Simulation summary

We ran DFT-PBE on PtPdNi₂Si₄ [#6] (+0.8% biaxial strain in the (010) plane) and found that its density of states within about 0.2 eV of the Fermi level is 0.269 states/eV per atom. We ran DFT (LDA) on Sn₂PbSiGe₄ [#6] and found that its density of states within about 0.2 eV of the Fermi level is 0.095 states/eV per atom. When RuCoSi₂ [#123] is calculated with DFT-PBEsol, the density of states within about 0.2 eV of the Fermi level is 0.428 states/eV per atom, the mean Fermi velocity is 4.178 10⁵ m/s, the shear modulus (Hill average) is 90.26 GPa, the Young's modulus (Hill average) is 242.3 GPa, the elastic constant C11 is 393.6 GPa and the elastic constant C12 is 204.6 GPa. When TlInBi2 [P4/mmm] is calculated with DFT-PBE, the density of states within about 0.2 eV of the Fermi level is 0.530 states/eV per atom, the shear modulus (Hill average) is 11.01 GPa, the Young's modulus (Hill average) is 30.10 GPa, the elastic constant C11 is 48.66 GPa, the elastic constant C12 is 36.33 GPa and the elastic constant C13 is 32.28 GPa. We ran vdW-DF-cx on alpha-tungsten and found that its density of states within about 0.2 eV of the Fermi level is 0.450 states/eV per atom and its mean Fermi velocity is 8.253 10⁵ m/s. When Y₄GaSb [#166] is calculated with LDA (VWN), the density of states within about 0.2 eV of the Fermi level is 0.981 states/eV per atom. We ran LDA (VWN) on ZrTiN₂ [#187] (+1.5% biaxial strain in the (0001) plane) and found that its density of states within about 0.2 eV of the Fermi level is 0.261 states/eV per atom. We ran DFT-r2SCAN on CrMnSe₂ [#164] (at 5 GPa) (remark: not the ground state) and found that its density of states within about 0.2 eV of the Fermi level is 0.493 states/eV per atom, its spin polarisation near the Fermi level is 25.48 % and its largest spin moment on one atom is 3.980 μB. When AgBa₃N [#194] is calculated with DFT-r2SCAN (remark: doubtful), the density of states within about 0.2 eV of the Fermi level is 0.733 states/eV per atom. When NbTaSe2Te2 [P-6m2] is calculated with rev-vdW-DF2, the density of states within about 0.2 eV of the Fermi level is 1.073 states/eV per atom. We ran revPBE on Li₄CuAsF₃ [#191] and found that its density of states within about 0.2 eV of the Fermi level is 0.455 states/eV per atom. When Sn₃Se₄Te₂ [#164] (+2% biaxial strain in the (0001) plane, other dimensions held) is calculated with PBEsol+D3(BJ) (remark: doubtful: the k-mesh, or the interpolation on it, may be too coarse), the density of states within about 0.2 eV of the Fermi level is 0.266 states/eV per atom. When Li₂InPb [#225] (+1% biaxial strain in the (001) plane) is calculated with DFT-PBE (remark: doubtful: the k-mesh, or the interpolation on it, may be too coarse), the density of states within about 0.2 eV of the Fermi level is 0.360 states/eV per atom and the mean Fermi velocity is 11.09 10⁵ m/s. We ran DFT-r2SCAN on V₆CoCu [#187] and found that its density of states within about 0.2 eV of the Fermi level is 1.236 states/eV per atom, its spin polarisation near the Fermi level is 21.10 % and its largest spin moment on one atom is 1.473 μB. We ran DFT-r2SCAN on Ag₄CuAuIn₂ [#25] (on the lattice of Ag4CuNiIn2) and found that its density of states within about 0.2 eV of the Fermi level is 0.285 states/eV per atom. When TaVSe₅ [#107] is calculated with DFT-PBEsol, the density of states within about 0.2 eV of the Fermi level is 0.661 states/eV per atom, the spin polarisation near the Fermi level is 2.80 % and the largest spin moment on one atom is 0.092 μB.